compound	symmetry	system	functional	result
ZrPH	F-43m	-	r2SCAN meta-GGA	net magnetic moment 0.00 μB per atom
MgZnGa	Pnma, #62	-	r2SCAN meta-GGA	share of sunlight that a flat surface absorbs 29 %; plasmonic quality −ε1/ε2 at 250 nm 2.53; reflectance at 250 nm 79 %; transmittance of daylight through a film 10 nm thick 11 %; contrast of the reflectance between polarisations at 250 nm 5 points
Zr$_{5}$Pb$_{3}$Sb	P6$_{3}$/mcm, #193	-	r2SCAN meta-GGA	width of the hyperbolic range of photon energy 0.00 eV; chroma C* 5; lightness L* 72; redness a* 4; yellowness b* -3; least plasma energy over polarisations 2.05 eV
LiVMoO$_{6}$	R3, #146	-	r2SCAN meta-GGA	formation energy -2.29 eV per atom
Sr$_{8}$H$_{8}$I$_{5}$Br$_{3}$	Pm, #6	-	HSE06 hybrid DFT	calculated band gap 4.26 eV
Ba$_{4}$PtSe$_{3}$	R$\bar{3}$m, #166	-	r2SCAN+rVV10	density 5.81 g/cm³; energy above competing phases 51 meV/atom; cohesive energy 4.85 eV/atom
NaBaScH$_{6}$	P$\bar{6}$, #174	-	r2SCAN+rVV10	net magnetic moment 0.00 μB per atom
Ti$_{2}$NbC$_{3}$	P6$_{3}$/mmc, #194	-	a learned potential, which relaxed it where DFT didn't	volume, as a learned potential alone relaxes it 10.58 Å³ per atom; formation energy, as a learned potential alone relaxes it -0.726 eV per atom; energy above rivals, as a learned potential alone relaxes it 143 meV per atom
Cs$_{2}$SnO$_{2}$Te	Cmc2$_{1}$, #36	temperature: 300	Boltzmann equation in PET-MAD, on a structure that the potential relaxed and DFT didn't	share of the lattice thermal conductivity that is tunnelling between modes at 300 K by the Boltzmann equation in a learned potential 20 %; share of the heat-carrying phonons' scattering that is by four-phonon collisions at 300 K by the Boltzmann equation in a learned potential 16 %; free path beyond which half of the heat is carried at 300 K by the Boltzmann equation in a learned potential 7.7 nm
Er3TlB	Pm-3m	-	r2SCAN meta-GGA	density 9.77 g/cm³; energy above competing phases 83 meV/atom; states at Fermi level 0.88 per eV per atom
CrP4	C2/c	-	r2SCAN meta-GGA	volume 15.6 Å³ per atom
NiAs-type TiSb	P63/mmc	-	linear response in PBEsol	electron-phonon coupling λ 0.33